According to the study of a defect (r²SCAN, against HSE06's band edges), the point defect Pb_Bi in ZrBi2O5 (Pnma, No. 62) has a formation energy of the dopant with the Fermi level at midgap of 0.01 eV.